{"formula": "monoclinic ZrO2", "sg": "P21/c", "case": "C on O's site next to Ta on Zr's site, charge 0, spin 1/2, on the O site with 4 Zr at a mean 2.21 Å, about C1 symmetry, nucleus: Zr with 6 O at 2.04 to 2.29 Å and 1 C at 2.35 Å, 2.35 Å from the atom with the most spin", "xc": "HSE", "remark": "hardly checked against measurements for such a metal; this charge is never the stable one; the isotropic part is numerically unsure by about 3 MHz; the isotropic part lacks core polarization", "isotropic hyperfine parameter a for zirconium-91 [MHz]": -60.6}
{"formula": "Ga at the Σ17 (530)[001] symmetric tilt grain boundary in bcc Mo", "case": "one solute atom per 0.87 nm²", "xc": "r²SCAN", "remark": "only its sign was checked against measurements", "solute-induced change in the work of separation per solute atom in the Rice-Wang model, lowest-energy site on either fracture surface (negative = embrittling) [eV]": -1.32, "change in ideal work of separation per area, solute in its most stable free-surface site on either side [J/m²]": -0.24}
{"formula": "non-crystalline AlN", "case": "reaction Al-N + CH3OH → Al-OCH3 + H-N of one molecule with one Al-N bond, one representative scissile bond (1.92 Å), attacked Al centre bound to 4 N, leaving-group N bound to 4 Al at 102°, 106° and 124° to the scissile bond", "xc": "r²SCAN+rVV10", "remark": "this method missed its lab check on reaction energies; a learned potential made the glass; other bonds change too; the search is unsure in glasses with a metal; the molecule falls apart with no barrier; the attacked bond doesn't fully break", "free energy change of the reaction at 25 °C with every gaseous species at 1 bar [eV]": 5.32, "free energy change of the reaction at 400 °C with every gaseous species at 1 bar [eV]": 6.13, "free energy change of the reaction at 900 °C with every gaseous species at 1 bar [eV]": 7.17}
{"formula": "A-type lanthana", "case": "aluminum-on-lanthanum substitution neighboring a nitrogen-on-oxygen substitution, charge 0, spin 1/2, on the O site with 6 La at a mean 2.73 Å, about Cs symmetry, nucleus: O with 4 La at 2.34 to 2.41 Å, 3.0 Å from the atom with the most spin, mean of 2 alike", "xc": "HSE", "remark": "this charge is never the stable one", "¹⁷O principal hyperfine coupling constant (smallest in magnitude) [MHz]": 0.55, "¹⁷O HFC principal value A_ii (second largest in magnitude) [MHz]": 0.86, "oxygen-17 hyperfine interaction tensor eigenvalue farthest from zero [MHz]": -2.14, "A_iso^core(¹⁷O) [MHz]": 0.49}
{"formula": "F-43m phase of BAs with Ge-for-B substitution at 3.12% of the B positions (doping level 1.1×10²¹ cm⁻³)", "case": "neutral dopants in a periodic supercell, undoped r2SCAN lattice parameters, without SOC", "xc": "HSE06 on r²SCAN geometries", "remark": "this method missed its lab check", "E_F − E_V [eV]": 2.004, "optical m* for n-type carriers [m_e]": 0.361, "bare plasma frequency ω_p [eV]": 2.09}
{"formula": "near-interfacial F_i defect in the SiO₂-on-Si(001) structure (model #2)", "case": "1.3 Å from interface 1 into the Si, 2×Si bonds at Q = +1, 1×Si bonds at Q = -1, E_F at Si valence-band top, chemical potential from the isolated F₂ molecule", "xc": "HISS", "remark": "one site in one model; includes a wider rearrangement of the stack; the defect moves or rebonds away from this site; not checked against measurements", "formation energy (q = 0) [eV]": -3.53}
{"formula": "gaseous OsBr3", "case": "name: osmium tribromide", "xc": "binary-encounter-Bethe (BEB) theory on G0W0 levels//ωB97X-D3(BJ)", "remark": "not checked against measurements", "total electron impact ionisation cross-section at 10 eV [Å²]": 0.201, "total electron impact ionisation cross-section at 12 eV [Å²]": 1.23, "total electron impact ionisation cross-section at 15 eV [Å²]": 4.41, "total electron impact ionisation cross-section at 20 eV [Å²]": 9.22, "total electron impact ionisation cross-section at 30 eV [Å²]": 14.8, "total electron impact ionisation cross-section at 50 eV [Å²]": 18.5}
{"formula": "alpha-quartz silica", "case": "sulfur-on-oxygen substitution neighboring copper at an interstitial site, charge 0, spin 1/2, about C1 symmetry, nucleus: O with 2 Si at 1.61 to 1.66 Å, 2.86 Å from the atom with the most spin", "xc": "PBEsol on HSE06 geometries", "remark": "this charge is never the stable one", "isotropic hyperfine interaction with the oxygen-17 nucleus [MHz]": -59.0, "axial component of the ¹⁷O hyperfine tensor, (A∥ − A_iso)/2 [MHz]": -16.3, "oxygen-17 quadrupole coupling constant (QCC) [MHz]": -4.04, "site spin magnetisation (Voronoi-cell integration) [electrons]": 0.106}
{"formula": "reaction SiH₂Cl₂* → SiHCl₂* + H* on Si-terminated MnP-type RhSi(011) (axes b < a < c) precovered with 10.1 F per nm²", "case": "supercell area of 1.58 nm²", "xc": "r²SCAN+rVV10//rev-vdW-DF2", "remark": "the same calculation in rev-vdW-DF2 missed its lab check on clean surfaces' barriers; the surface itself rearranges; the layer rearranges into a lower form than its reference; the layer has a lower arrangement that the search missed; counts from the reactant's rearranged layer; may include a further rebuilding of the surface", "activation barrier relative to the adsorbed reactant [eV]": 0.02}
{"formula": "hydroxylated (-111) face of monoclinic-phase HfO₂ bearing 2.3 terminal and 2.3 bridging OH groups per square nanometer", "case": "Al atom (in C3H7AlO; bonded to O, and to 3 O of the surface) of the adsorbed product of the step O-H* + O-AlMe(OiPr)* → (O)2Al(OiPr)* + CH4 (earlier: AlMe2(OiPr) monomer binds at O-H and loses Me as CH4), 0.76 nm⁻² coverage", "xc": "HSE06 ΔSCF on r²SCAN+rVV10 geometries", "remark": "its lab check passed, but had no case like this; its calibration, in a metal, may not carry over; the product may have lower forms", "Al 2p3/2 binding energy (referenced to the vacuum level of the adsorbate-free surface, calibrated to one measured line) [eV]": 78.65}
{"formula": "clean α-Al₂O₃(0001)", "case": "C atom (in C11H10Co2O5; bonded to O and Co; one of 5 alike) of the adsorbed product of the step CCTBA → CO* + C11H10Co2O5* (CCTBA dissociates at its Co-C bond), 0.73 nm⁻² coverage", "xc": "r²SCAN on r²SCAN+rVV10 geometries", "remark": "the product may have lower forms; less sure, as electrons probably drifted into a level that the hole pulls down", "Bader charge on core-ionised C, counting the hole's positive charge [e]": 0.31, "change in adsorbate Bader electron population from the ground state to the core-hole state (overestimates electron transfer)": 0.17}
{"formula": "reaction Hf(MeCp)2(NH)* → Hf(MeCp)2N* + H* on Hf/N-terminated HfN(100)", "xc": "RPBE//rev-vdW-DF2", "remark": "this method puts whole depositions too far uphill; an adsorbate's ring lies on the surface, and has nearly left its metal", "reaction energy E_rxn, non-interacting separate adsorbates [eV]": 0.15}